Task: estimate the r²SCAN+U result for monoclinic Li3VF6 (trilithium hexafluorovanadate) (space group C2/m, no. 12) (remark: the magnetic order is undecided).
Answer: magnetic moment 0.2 μB/atom

Task: estimate the r²SCAN+rVV10 result for orthorhombic AlS (aluminium monosulfide) (space group Pnnm, no. 58).
Answer: magnetic moment 0.0 μB/atom

Task: estimate the r2SCAN result for cubic CaIrAs (space group P213, no. 198).
Answer: magnetic moment 0.0 μB/atom

Task: estimate the r2SCAN result for BaGaSnH (space group P-3m1).
Answer: magnetic moment 0.0 μB/atom

Q: What does r2SCAN give for LaB2C4 (space group Cmcm)?
A: The magnetic moment is 0.0 μB/atom.

Q: What does LDA give for tetragonal ThSb2 (thorium diantimonide) (space group P4/nmm, no. 129)?
A: The magnetic moment is 0.0 μB/atom.

Task: estimate the r2SCAN result for K2GeO2S (space group C2/m).
Answer: magnetic moment 0.0 μB/atom

Task: estimate the r2SCAN result for triclinic LaCd2SbO6 (space group P-1, no. 2).
Answer: magnetic moment 0.0 μB/atom

Task: estimate the r2SCAN result for trigonal TlAlMo2O8 (thallium aluminum molybdate) (space group P-3, no. 147).
Answer: magnetic moment 0.0 μB/atom

Q: What does r2SCAN give for cubic Sc2CuBe (space group Fm-3m, no. 225)?
A: The magnetic moment is 0.0 μB/atom.

Task: estimate the r2SCAN result for rhombohedral Bi4Ti3O12 (BIT) (space group R3, no. 146).
Answer: magnetic moment 0.0 μB/atom

Task: estimate the rev-vdW-DF2 result for tetragonal CsReCl4 (space group P4/mmm, no. 123).
Answer: magnetic moment 0.0 μB/atom

Task: estimate the r2SCAN result for orthorhombic Sr4InGe3 (space group Imm2, no. 44).
Answer: magnetic moment 0.0 μB/atom

Task: estimate the r²SCAN+rVV10 result for In3SbTe2 (space group Immm).
Answer: magnetic moment 0.0 μB/atom

Task: estimate the r²SCAN+rVV10 result for CaLu2Se4 (space group P2/m).
Answer: magnetic moment 0.0 μB/atom

Task: estimate the r2SCAN result for NbPt (space group P4/mmm).
Answer: magnetic moment 0.0 μB/atom